Calculated properties

Task: estimate the DFT (r2SCAN) result for La2MgSnO6 [P21/c].
Answer: density 6.61 g/cm^3, energy above the convex hull of competing phases -13 meV per atom and cohesive energy (E_coh) 6.06 eV per atom

Task: estimate the DFT (r2SCAN) result for Ti3Zn2O [P4132].
Answer: density 6.11 g/cm^3, energy above the convex hull of competing phases -8 meV per atom, cohesive energy (E_coh) 4.46 eV per atom and N(E_F) 0.65 per eV per atom